Task: estimate the HSE result for a complex of a vacant O site and N on the O site (VO–NO) in bixbyite In2O3 (total spin moment of 1 μB in the +2 charge state and 0 μB in the +1 charge state, with a metastable structure in the +2 charge state) (remark: one charge is never the lowest (negative U); such values missed their lab check).
Answer: relaxation energy (charge +2, from the geometry of charge +1) 0.83 eV, Huang Rhys factor (charge +2, from the geometry of charge +1) 31, effective phonon energy (charge +2, along the +2/+1 configuration coordinate) 22 meV, relaxation energy (charge +1, from the geometry of charge +2) 1.13 eV, Huang Rhys factor (charge +1, from the geometry of charge +2) 32 and effective phonon energy (charge +1, along the +2/+1 configuration coordinate) 31 meV

Q: What does HISS give for a complex of interstitial Si and a substitutional Al impurity (Si(i)–Al(Si)) in Si (total spin moment of 1 μB in the +2 charge state and 0 μB in the +1 charge state) (remark: it has rearranged away from the named sites; such values missed their lab check)?
A: The relaxation energy (charge +2, from the geometry of charge +1) is 0.01 eV, the Huang Rhys factor (charge +2, from the geometry of charge +1) is 0.31, the effective phonon energy (charge +2, along the +2/+1 configuration coordinate) is 35 meV, the relaxation energy (charge +1, from the geometry of charge +2) is 0.01 eV, the Huang Rhys factor (charge +1, from the geometry of charge +2) is 0.31 and the effective phonon energy (charge +1, along the +2/+1 configuration coordinate) is 35 meV.

Task: estimate the DD-r2SCAN result for Ni on the Ti site (NiTi) in anatase TiO2 (total spin moment of 1 μB in the -1 charge state and 2 μB in the -2 charge state) (remark: from an extrapolated curve; such values missed their lab check).
Answer: relaxation energy (charge -1, from the geometry of charge -2) 1.22 eV and Huang Rhys factor (charge -1, from the geometry of charge -2) 20

Q: What does r²SCAN give for Be on Ga's site next to a vacancy of Ga in zinc-blende GaAs (space group F-43m) (net spin 3 μB at charge -1 and 2 μB at charge -2, in a metastable form at charge -1) (remark: the spin is unsure; the pair isn't bound at some charges; from an extrapolated curve; such values missed their lab check)?
A: The relaxation energy (charge -1, from the geometry of charge -2) is 0.10 eV and the Huang Rhys factor (charge -1, from the geometry of charge -2) is 8.0.

Task: estimate the HISS result for Sr on the Hf site (SrHf) in HfO2 (space group Pca2_1) (total spin moment of 1 μB in the +1 charge state and 0 μB in the 0 charge state) (remark: the same atoms are lower as another defect; such values missed their lab check).
Answer: relaxation energy (charge +1, from the geometry of charge 0) 1.38 eV, Huang Rhys factor (charge +1, from the geometry of charge 0) 41, effective phonon energy (charge +1, along the +1/0 configuration coordinate) 29 meV, relaxation energy (charge 0, from the geometry of charge +1) 1.51 eV, Huang Rhys factor (charge 0, from the geometry of charge +1) 44 and effective phonon energy (charge 0, along the +1/0 configuration coordinate) 30 meV

Q: What does r²SCAN give for Co on the Y site (CoY) in cubic Y2O3 (at the Y site with 6 O neighbors (average distance 2.28 Å), spin moment 3 μB in the -1 charge state and 2 μB in the -2 charge state, with the -1 charge state in a metastable structure) (remark: from an extrapolated curve; such values missed their lab check)?
A: The relaxation energy (charge -2, from the geometry of charge -1) is 1.52 eV.

Task: estimate the DD-r2SCAN result for interstitial Ta in wurtzite GaN (space group P63mc) (net spin 0 μB at charge +3 and 1 μB at charge +2) (remark: the same atoms are lower as another defect; such values missed their lab check).
Answer: relaxation energy (charge +3, from the geometry of charge +2) 0.67 eV, Huang Rhys factor (charge +3, from the geometry of charge +2) 28, effective phonon energy (charge +3, along the +3/+2 configuration coordinate) 20 meV, relaxation energy (charge +2, from the geometry of charge +3) 0.65 eV, Huang Rhys factor (charge +2, from the geometry of charge +3) 37 and effective phonon energy (charge +2, along the +3/+2 configuration coordinate) 14 meV

Task: estimate the r²SCAN result for interstitial Zr (Zr(i)) in monoclinic ZrO2 (space group P2_1/c) (total spin moment of 0 μB in the 0 charge state and 1 μB in the -1 charge state, with a metastable structure in the 0 charge state) (remark: from an extrapolated curve; such values missed their lab check).
Answer: relaxation energy (charge -1, from the geometry of charge 0) 0.81 eV

Q: What does HSE give for a complex of Zr on the Si site and Ga on the Si site (ZrSi–GaSi) in low quartz (SiO2) (total spin moment of 2 μB in the +1 charge state and 1 μB in the 0 charge state, with a metastable structure in the +1 charge state) (remark: the same atoms are lower as another defect; from an extrapolated curve; such values missed their lab check)?
A: The relaxation energy (charge +1, from the geometry of charge 0) is 0.98 eV and the Huang Rhys factor (charge +1, from the geometry of charge 0) is 25.

Task: estimate the DD-r2SCAN result for a complex of a substitutional S impurity and a substitutional Bi impurity (SGe–BiGe) in Ge (total spin moment of 1 μB in the 0 charge state and 0 μB in the -1 charge state) (remark: it has rearranged away from the named sites; one charge is never the lowest (negative U); from an extrapolated curve; such values missed their lab check).
Answer: relaxation energy (charge -1, from the geometry of charge 0) 0.33 eV and Huang Rhys factor (charge -1, from the geometry of charge 0) 28

Task: estimate the DD-r2SCAN result for a vacant N site (VN) in cubic BN (total spin moment of 0 μB in the +1 charge state and 1 μB in the 0 charge state) (remark: such values missed their lab check).
Answer: relaxation energy (charge +1, from the geometry of charge 0) 1.11 eV, Huang Rhys factor (charge +1, from the geometry of charge 0) 13, effective phonon energy (charge +1, along the +1/0 configuration coordinate) 81 meV, relaxation energy (charge 0, from the geometry of charge +1) 0.71 eV, Huang Rhys factor (charge 0, from the geometry of charge +1) 9.0 and effective phonon energy (charge 0, along the +1/0 configuration coordinate) 70 meV

Q: What does HISS give for S on O's site in α-quartz GeO2 (space group P3121) (net spin 0 μB at charge +2 and 1 μB at charge +1, in a metastable form at charge +1) (remark: it has rearranged away from the named sites; the same atoms are lower as another defect; such values missed their lab check)?
A: The relaxation energy (charge +2, from the geometry of charge +1) is 1.91 eV, the Huang Rhys factor (charge +2, from the geometry of charge +1) is 97, the effective phonon energy (charge +2, along the +2/+1 configuration coordinate) is 17 meV, the relaxation energy (charge +1, from the geometry of charge +2) is 1.93 eV, the Huang Rhys factor (charge +1, from the geometry of charge +2) is 120 and the effective phonon energy (charge +1, along the +2/+1 configuration coordinate) is 14 meV.

Task: estimate the DD-r2SCAN result for Re on the Al site (ReAl) in corundum (Al2O3) (total spin moment of 2 μB in the +2 charge state and 3 μB in the +1 charge state) (remark: such values missed their lab check).
Answer: relaxation energy (charge +2, from the geometry of charge +1) 1.16 eV, Huang Rhys factor (charge +2, from the geometry of charge +1) 14, effective phonon energy (charge +2, along the +2/+1 configuration coordinate) 77 meV, relaxation energy (charge +1, from the geometry of charge +2) 1.28 eV, Huang Rhys factor (charge +1, from the geometry of charge +2) 15 and effective phonon energy (charge +1, along the +2/+1 configuration coordinate) 79 meV

Q: What does HISS give for Mo on the Al site (MoAl) in AlN (total spin moment of 1 μB in the +2 charge state and 2 μB in the +1 charge state) (remark: such values missed their lab check)?
A: The relaxation energy (charge +2, from the geometry of charge +1) is 0.85 eV, the Huang Rhys factor (charge +2, from the geometry of charge +1) is 11, the effective phonon energy (charge +2, along the +2/+1 configuration coordinate) is 67 meV, the relaxation energy (charge +1, from the geometry of charge +2) is 0.86 eV, the Huang Rhys factor (charge +1, from the geometry of charge +2) is 12 and the effective phonon energy (charge +1, along the +2/+1 configuration coordinate) is 64 meV.